Simulation summary

fcc Cu Σ11 (113)[1-10] symmetric tilt GB with Mg at the boundary, substitutional at Cu site, 1.18 solute atoms/nm²; LAK + Landauer transport (remark: the same calculation in r2SCAN missed its lab check on pure metals' clean boundaries; may not be converged); RA_doped − RA_clean 0.0066 fΩ m²; specific resistance 0.0736 fΩ m²; R̄ 7.69 %; Landauer–Büttiker conductance per unit area 1.045 ×10¹⁵ S/m²
C impurity on an interstitial site at the 35.4° Σ27 (1 -4 1)/(-11 -4 5) asymmetric boundary in bcc Mo, rank 43 among 67 sites, lowest MLIP energy first, solute density 0.79 nm⁻²; LAK + Landauer transport (remark: the same calculation in r2SCAN missed its lab check on pure metals' clean boundaries); RA_doped − RA_clean 0.114 fΩ m²; specific resistance 1.11 fΩ m²; mean electron reflectance with the (1 -4 1) grain as the incident side 57.0 %; mean electron reflectance with the (-11 -4 5) grain as the incident side 56.2 %; Landauer–Büttiker conductance per unit area 0.5099 ×10¹⁵ S/m²
N at the Σ7 (21-30)[0001] symmetric tilt grain boundary in hcp Ru, interstitial, 3.28 solute atoms per nm²; r2SCAN + Landauer transport (remark: this method missed its lab check on pure metals' clean boundaries); RA_doped − RA_clean 0.124 fΩ m²; specific resistance 0.700 fΩ m²; R̄ 50.6 %; Landauer–Büttiker conductance per unit area 0.7230 ×10¹⁵ S/m²